| compound | space group | system | method | remark | result |
|---|---|---|---|---|---|
| free-standing (001) slab of tetragonal (P42/nmc) ZrO2 with 5 cation layers | - | indexed on a 3.6 × 3.6 × 5.2 Å cell, bare | r2SCAN+rVV10 | not checked against measurements | average bond length in cation layer 1 from the surface (averaged over both surfaces) 2.053 Å; average bond length in cation layer 2 from the surface (averaged over both surfaces) 2.113 Å; average bond length in cation layer 3 from the surface (averaged over both surfaces) 2.128 Å |
| all-amorphous SiO2-on-InGaZnO4 stack | - | O atom (bonded to 1 Ga at 1.86 Å and 2 In at 2.15 to 2.34 Å; 2.8 Å from the defect's centre; 1.6 Å into the amorphous InGaZnO4 from the interface) at an O vacancy with added H (charge +1; 0.4 Å into the amorphous SiO2 from the interface) in a stack | HSE06 ΔSCF | atoms' shifts narrowly missed their lab check; one small model of the interface | O 1s binding energy shift relative to the average inside the defect-free amorphous InGaZnO4 0.16 eV |
| Cu | Fm-3m | Ge on Cu's site next to a vacancy of Cu, in the lowest form on its migration path | RPBE | a rival form or path lies close; the same calculation in PBEsol missed its lab check | Ω_rel -0.9 Å³ |
| clean (110) surface of In0.5Ga0.5As | - | surface In atom (bonded to 3 As; 0.7 Å below the surface's top heavy atom; one of 3 alike) | r2SCAN+rVV10 | the alloy is an ordered stand-in | minimum bond distance r_min(In–As) 2.59 Å; distance from In to its farthest bonded As neighbor 2.60 Å |
| an extra O atom in amorphous Ti35Al15N50 | - | in one cell, at the highest saddle of the easiest endless path, with nearby atoms Ti 1.80, Ti 1.94, N 2.41 Å away, without zero-point energy | RPBE on rescaled r2SCAN geometries | not checked against measurements; a most stable site has a host atom moved to another place, and a lower one may have been missed; for H in metallic glasses such barriers are mostly above the measured ones; a learned potential made the glass | diffusion barrier 2.75 eV |
| orthorhombic Sn2Rh | Cmce, #64 | r2SCAN structure, axes b < c < a | r2SCAN + spin-orbit coupling | - | ballistic conductance per unit area across the (111) plane 0.363 ×10¹⁵ S/m² |
| beta-silicon nitride | - | Ag at the Si position, net spin 2 μB at charge -1 and 1 μB at charge -2 | DD-r2SCAN | from an extrapolated curve; such barriers missed their lab check, and real ones can be far lower | classical hole capture barrier at charge -2 from the configuration coordinate diagram 1.63 eV |
| the aqueous cleavage of the Si-N bond of Si(NH2)(OH)2-NHSiH3 (a cluster model of silicon nitride) by acid hydrolysis with H3O⁺ | - | 3 further explicit waters, etchant at 1 mol/L, associative path | r2SCAN-D4/SMD//B3LYP-D4 | this method missed its lab check; the change with temperature is unreliable; ωB97M-V's Si-N barriers are far below those from measured etch rates | decadic logarithm of the Eyring–Polanyi rate per bond in s⁻¹ at 80 °C with etchant at 1 mol dm⁻³ 9.9; decadic logarithm of the Eyring–Polanyi rate per bond in s⁻¹ at 160 °C with etchant at 1 mol dm⁻³ 9.4 |
| wurtzite Al0.67Sc0.33N with La on 16.7% of the cation sites | - | (0001) film at +2% biaxial strain, one quasi-random Al24Sc16La8N48 cell, lowest unconstrained path found for polarization reversal in 48 formula units | DFT-LDA | not checked against measurements | polarisation switching barrier 25.5 meV per formula unit |
| bare Ir(111) | - | N atom (bonded to 2 C and Ta; N-C 1.45 Å, N-Ta 2.08 Å) of intact adsorbed Ta(NMe2)5, coverage 0.98 per nm² | r2SCAN on r2SCAN+rVV10 geometries | partly dissociated, with a bond stretched by over 18%; the hole is probably overscreened in this small cell; a charge-transfer final state, so the main line may lie higher | Bader charge on N in the core-hole state, including the charge of the hole -1.18 e; adsorbate's uptake of Bader electrons in response to core ionisation (overstates the charge transfer) 0.80 |
| otherwise chlorine-covered, 2×1-reconstructed (001) surface of silicon | - | reaction Si(SiH3)4(g) → Si(SiH3)3* + SiH3* (dissociative adsorption) at the two atoms of one dimer (bare Si and bare Si), 2.36 nm² cell | HSE06-D3(BJ)//r2SCAN+rVV10 | its k-points omit Γ, so the gap may be too wide | computed electronic gap of the thin slab model with its surface states prior to the reaction step 1.56 eV; top of the slab's occupied states referenced to vacuum before the step -6.31 eV; energy of the slab's lowest unoccupied state relative to the vacuum level before reaction -4.75 eV; computed electronic gap of the thin slab model with its surface states in the TS structure 1.47 eV; computed final-state thin-slab band gap (products adsorbed, surface states included) 2.28 eV |
| proton-assisted ligand exchange of aqueous [ZrCl2(OH)2(H2O)2] with Cl⁻ ([ZrCl2(OH)2(H2O)2] + Cl⁻ + H⁺ ⇌ [ZrCl3(OH)(H2O)2] + H2O) | - | - | r2SCAN-D4/SMD//B3LYP-D4 with 12 explicit outer waters | not checked against measurements, and ωB97M-V/SMD's mean absolute error on binding constants is 1.8 log units | common logarithm of the reaction equilibrium constant at 25 °C -1.5 |
| gas-phase elimination of atomic chlorine from Te(SiH3)Cl⁺ yielding Te(SiH3)⁺ | - | - | ωB97M-V//ωB97X-D3(BJ) | not checked against measurements | energy change on dissociation at 0 K 2.58 eV |
| interstitial H in loosely packed, low-density amorphous InGaZnO4 (5.24 g/cm³) | - | mean over samples | DD-PBE0 | a learned potential made the glass; the activation energy is too high, to judge by measurements | long-range migration enthalpy E_m from the ground-state site, q = +1 1.38 eV |
| amorphous In2O3 | - | In atom (bonded to 6 O; 2.87 Å from the defect) at an O vacancy holding two H (charge 0; as two H on metals; the missing O was bonded to 4 In; nearest metals In at 2.0 Å, In at 2.2 Å, In at 2.3 Å, In at 2.6 Å and In at 3.7 Å) | LAK on r2SCAN geometries | such values missed their lab check, which had only other elements; a learned potential made the glass | ¹¹⁵In NQCC (C_Q) 154 MHz |
| isolated system of one neutral iron atom and one neutral nickel atom | - | lowest electronic state found, relative to the separate atoms | scalar-relativistic r2SCAN | not checked against measurements | interaction energy at a separation of 0.6 Å 592.6 eV; interaction energy at a separation of 0.7 Å 326.0 eV; interaction energy at a separation of 0.8 Å 188.6 eV; interaction energy at a separation of 0.9 Å 111.2 eV; interaction energy at a separation of 1 Å 65.87 eV; interaction energy at a separation of 1.1 Å 38.81 eV |
| m-phase ZrO2 (P21/c), uncompensated V_O site fraction 3.12% | - | clamped to the polar phase's (111) plane at 0% biaxial strain, in its own lowest orientation, Zr32O62 cell | GGA-PBEsol | not checked against measurements; the monoclinic phase is strongly distorted | minimum pseudocubic lattice parameter 5.085 Å; intermediate axis length of the pseudocubic unit cell 5.182 Å; length of the longest pseudocubic cell edge 5.373 Å |
| Ca interstitial in a-SiO2 | - | charge +2, Fermi level at mid-gap, mean over cells' lowest sites | HSE06 on r2SCAN geometries | not checked against measurements; a learned potential made the glass | solution energy relative to an isolated Ca atom -4.09 eV |
| non-crystalline In-Ga oxide of metal composition In:Ga = 1:2 | - | O atom (bonded to 3 Ga; 3.50 Å from the defect) at interstitial H (charge -1; as a hydroxyl; nearest metals In at 2.6 Å, In at 2.8 Å, Ga at 2.9 Å, Ga at 3.0 Å and Ga at 3.4 Å) | LAK on r2SCAN geometries | such values missed their lab check; a learned potential made the glass; metals trap two of the electrons, and in HSE06 such forms are almost never as stable as charge +1 | C_Q(¹⁷O) 5.81 MHz |
| gaseous Hf(OMe)2 | - | name: dimethoxohafnium | ωB97X-D3(BJ) | - | zero-point vibrational energy 2.264 eV |
| adsorbed W cluster of 4 atoms on alpha-cristobalite SiO2 (101) having 4.9 Si-CH3 terminations per nm² | - | lowest form found, unreacted with the surface | HSE06+D3(BJ)//r2SCAN+rVV10 | the same calculation in r2SCAN+rVV10 missed its lab check; rests on an intact structure that is metastable against reacting with the surface | −E_form per atom of the adsorbed cluster, relative to isolated adatoms (positive = stable) 3.02 eV |
| B2 AlSc | Pm-3m, #221 | averaged over orientations, single crystal with fully diffuse surfaces | PBEsol + a Boltzmann size-effect model | not checked against measurements; its bulk resistivity comes from a calculation that missed its lab check | resistivity at 295 K for a film thickness of 5 nm 33.5 micro-ohm cm; resistivity at 295 K for a film thickness of 10 nm 24.7 micro-ohm cm; resistivity at 295 K for a film thickness of 20 nm 19.9 micro-ohm cm; resistivity at 295 K for a film thickness of 50 nm 17.0 micro-ohm cm |
| AlEt3 adsorbed on bare Mo(110) | - | coverage 0.89 per nm², intact | r2SCAN+rVV10 | this method missed its lab check; counts from the monomer, though the vapour can be largely dimers; at best metastable, as a reacted form is lower in r2SCAN+rVV10 | energy of adsorption, negative when adsorption is favorable -2.61 eV |
| atomic Cl adsorbed on Ge(111), with one Cl on each top Ge atom | - | coverage 0.80 per nm² | RPBE-D3//r2SCAN+rVV10 | not checked against measurements; a self-trapped state could be lower; the gap nearly closes, so it's sensitive to the cell and method; a bond of the surface opens | energy of adsorption, negative when adsorption is favorable -1.07 eV; adsorption energy with respect to 1/2 Cl2(g) 0.23 eV |